Calculated properties

Al3IrNb2, (10-10)-cut slab, film thickness ~9 Å, plane indexed on the ordered lattice, Co replacing the outermost Al atoms; PBEsol; work function: 4.32 eV